We ran r2SCAN+D3(BJ) on a neutral vacant antimony site (Va(Sb)) (site 2 of 4) in ordered Sb2Se1.5Te1.5 (No. 1) (30 atoms per supercell, pure elements as reference) (remark: doubtful) and found that its formation energy is 1.5 eV. We ran r2SCAN on a neutral vacant phosphorus site (Va(P)) (site 3 of 3) in ordered AlP0.6As0.4 (No. 8) (30 atoms per supercell, pure elements as reference) (remark: doubtful: it includes the strain energy of another functional's geometry) and found that its formation energy is 4.8 eV. We ran LDA on a neutral native zinc interstitial (Zn(i)) in NaZnAs (No. 129) (24 atoms per supercell, pure elements as reference) (remark: doubtful: it includes the strain energy of another functional's geometry) and found that its formation energy is 1.9 eV. When a neutral vacant silver site (Va(Ag)) (next to 1 S and 5 Se) in Ag4Bi4Se7S (No. 160) (32 atoms per supercell, pure elements as reference) is calculated with PBEsol, the formation energy is 0.1 eV. We ran r2SCAN on a neutral Cd vacancy in AgCd2CCl (Pm) (30-atom cell, from the pure elements) (remark: doubtful: it includes the strain energy of another functional's geometry) and found that its formation energy is 1.8 eV. We ran PET-OMat-S (machine-learned potential) on a neutral lithium interstitial (Li(i)) in Y6InAlN8 (No. 12) (32 atoms per supercell, pure elements as reference) and found that its formation energy is 2.5 eV. When a neutral gallium antisite on the aluminum site (Ga(Al)) (site 1 of 4) in Ga4Al4P7As (No. 156) (48 atoms per supercell, pure elements as reference) is calculated with PBEsol+D3(BJ) (remark: doubtful: it includes the strain energy of another functional's geometry), the formation energy is 0.3 eV. When a neutral native carbon interstitial (C(i)) in CsNC (No. 38) (36 atoms per supercell, pure elements as reference) is calculated with MACE-MPA-0 (machine-learned potential), the formation energy is 0.5 eV.